Simulation summary

| Crystal | Symmetry | System | Method | Remark | Result | experimental value |
|---|---|---|---|---|---|---|
| MnS | R-3m | - | PW91 | - | largest local spin magnetic moment μ<sub>spin</sub> 4.104 μB | MnS (α, Fm-3m): ordered moment 5 μB (for Mn, 4.2 K) |
| orthorhombic CuCsCl<sub>2</sub>Br | Cmcm | (100) facet, t<sub>film</sub> = 14.5 Å | PET-OMat-S (machine-learned potential) | - | surface energy 0.11 J m⁻² | - |
| rhombohedral Sb<sub>2</sub>S<sub>3</sub> | R-3m | two-dimensional crystal, 1L | PBE+D3(BJ) | - | cleavage energy E<sub>cl</sub> 0.35 J m⁻² | - |
| cubic Tc | Fm-3m | (001) facet, t<sub>film</sub> = 15.5 Å | PBE+rVV10L | doubtful: it includes the strain energy of another functional's geometry | surface energy 3.38 J m⁻² | - |
| trigonal CuLiCl<sub>2</sub> | P3m1 | - | PET-OMAD-S (machine-learned potential) | - | volume 19.2 A^3/atom | - |
| orthorhombic AlGa<sub>4</sub>PAs<sub>4</sub> | Imm2 | - | PBEsol | - | lowest zone-center optical phonon frequency (negative if imaginary) 63.01 cm-1 | - |
| tetragonal MoGeSi | I4mm | (110) facet, t<sub>film</sub> = 6.9 Å | rev-vdW-DF2 | - | electronic density of states near the Fermi level (within about 0.2 eV) 0.692 states/eV per atom | - |
| orthorhombic FeSb<sub>2</sub> | Pnnm | (001) facet, t<sub>film</sub> = 7.8 Å | PBEsol | doubtful | vacuum work function 4.36 eV | - |
| trigonal Cd<sub>4</sub>S<sub>3</sub>Se | P3m1 | substitutional Au on the Cd site (site 4 of 4), Au doping level: 6.25% | PBEsol | - | lattice parameter a 4.141 Å; unit-cell parameter c 13.60 Å; relative change in volume per atom -0.712 % | - |
| B2 ZnCu | - | - | PBE+D3 | doubtful: it includes the strain energy of another functional's geometry | enthalpy of formation -0.09 eV per atom | formation enthalpy -23.45 kJ/mol (β′, 298 K) |
| tetragonal CaSrF<sub>4</sub> | P4/mmm | - | HSE06@PBE | - | theoretical largest E<sub>g</sub> near the Fermi energy 8.889 eV; theoretical E<sub>LUMO</sub> − E<sub>HOMO</sub> 8.889 eV | - |
| tetragonal TaLaO<sub>4</sub> | I-4m2 | (100) facet, t<sub>film</sub> = 10.0 Å | PBE | - | surface energy 0.54 J m⁻² | - |
| rhombohedral ZnGeN<sub>2</sub> | R3m | substitutional Ag on the Zn site, 1 of 7 replaced | PBE | - | lattice parameter a 3.228 Å; unit-cell parameter c 16.20 Å; mean dopant–neighbour distance over the 4 closest atoms 2.191 Å; relative change in volume per atom 1.726 % | - |
| monoclinic WTaS<sub>2</sub>Te<sub>2</sub> | Cm | two-dimensional crystal, 2 layers thick | r²SCAN+D3(BJ) | - | cleavage energy E<sub>cl</sub> 0.54 J m⁻² | - |
| tetragonal ZnMg<sub>3</sub>O<sub>4</sub> | P-42m | neutral missing Zn atom, in-plane strain: -1% biaxial, plane: (001), cell size: 32 atoms, μ<sub>i</sub> = μ<sub>i</sub>(pure element) | PET-OMat-S+D3(BJ) (machine-learned potential) | - | defect formation enthalpy ΔH<sub>f</sub> 6.27 eV | - |
| tetragonal ZnMg<sub>4</sub>O<sub>5</sub> | I4/m | substitutional Al on the Zn site, 1 of 4 replaced | PBE | - | lattice parameter a 6.764 Å; unit-cell parameter c 4.289 Å; mean dopant–neighbour distance over the 6 closest atoms 1.994 Å; relative change in volume per atom 0.848 % | - |
| monoclinic Al<sub>6</sub>AsPN<sub>4</sub> | Cm | - | PBE | - | hole effective mass m<sub>h</sub>* harmonically averaged over directions 0.978 mₑ; alloy formation enthalpy from the Cmc21 parent compounds Al<sub>3</sub>PN<sub>2</sub> and Al<sub>3</sub>AsN<sub>2</sub> 1.880 meV/atom | - |
| Al2CTe | R3m | (11-20) surface, 9.1 Å film | HSE06 | - | theoretical direct band gap 1.262 eV | - |
| Hf4C3N | R-3m | Zr substituting for Hf (next to 6 C), 25% Zr | PBE | - | lattice parameter a 3.283 Å; unit-cell parameter c 32.12 Å; mean dopant–neighbour distance over the 6 closest atoms 2.354 Å; relative change in volume per atom 1.076 % | - |
| triclinic Sn<sub>2</sub>CdZnAs<sub>2</sub>P<sub>2</sub> | P1 | - | optB88-vdW | - | alloy formation enthalpy from the Cc parent compounds ZnSnAsP and CdSnAsP 6.109 meV/atom | - |
| CuPt-ordered AlGaAs<sub>2</sub> | R3m | (11-20) facet, t<sub>film</sub> = 16.0 Å | HSE06@PBE | - | theoretical direct band gap 1.832 eV | - |
| monoclinic WZrHf<sub>2</sub>C<sub>4</sub> | C2/m | - | PET-MAD-S 1.6 (machine-learned potential) | - | lowest zone-center optical phonon frequency (negative if imaginary) 80.67 cm-1 | - |
| R8 Si | R-3 | (10-11) surface, 5.8 Å film, hydrogen-capped | LAK | doubtful: it includes the strain energy of another functional's geometry | excess energy per unit surface area vs. the bulk and free H<sub>2</sub> molecules -0.128 J m⁻² | - |
| orthorhombic Lu<sub>2</sub>SO<sub>2</sub> | Ima2 | - | MACE-MPA-0+D3(BJ) (machine-learned potential) | - | G<sub>H</sub> 55.75 GPa; E<sub>Hill</sub> 146.5 GPa; ω<sub>max</sub>(Γ) of the simulation cell 537.8 cm-1; ν<sub>VRH</sub> 0.314; longitudinal wave velocity of the polycrystalline aggregate 4.903 km/s; isotropic aggregate V<sub>S</sub> 2.553 km/s | - |
| orthorhombic Fe<sub>3</sub>Mn<sub>2</sub> | Immm | - | PBE | doubtful | lattice parameter a 2.475 Å; lattice parameter b 3.547 Å; unit-cell parameter c 12.51 Å; density 8.391 g cm⁻³; mean NN distance 2.475 Å; minimum nearest-neighbour distance 2.475 Å | - |
| hexagonal Nb<sub>3</sub>CN<sub>2</sub> | P-6m2 | (11-20) facet, t<sub>film</sub> = 9.0 Å | r²SCAN+D3(BJ) | doubtful: it includes the strain energy of another functional's geometry | surface energy 3.39 J m⁻² | - |
| trigonal Zn<sub>6</sub>S<sub>2</sub>Se<sub>3</sub>Te | P3m1 | - | PBEsol | - | lattice parameter a 3.966 Å; unit-cell parameter c 19.56 Å | - |
| rhombohedral CrAgSe<sub>2</sub> | R3m | (11-20) facet, t<sub>film</sub> = 5.6 Å | PBE | - | vacuum work function 5.04 eV | - |
| triclinic Mo<sub>2</sub>NbTaAs<sub>8</sub> | P1 | - | PBE | - | electronic density of states near the Fermi level (within about 0.4 eV) 0.427 states/eV per atom; alloy formation enthalpy from the Cm parent compounds NbMoAs<sub>4</sub> and TaMoAs<sub>4</sub> -0.240 meV/atom | - |
| orthorhombic PdPtW | Imm2 | (100) facet, t<sub>film</sub> = 6.9 Å | rev-vdW-DF2 | doubtful: it includes the strain energy of another functional's geometry | surface energy 2.85 J m⁻² | - |
| CuAu-ordered Ga<sub>2</sub>SbAs | - | - | PBE+D3(BJ) | - | volume 25.9 A^3/atom | - |
| hexagonal SnNiLaH<sub>2</sub> | P6<sub>3</sub>/mmc | - | r2SCAN | - | electronic density of states near the Fermi level (within about 0.2 eV) 0.330 states/eV per atom | - |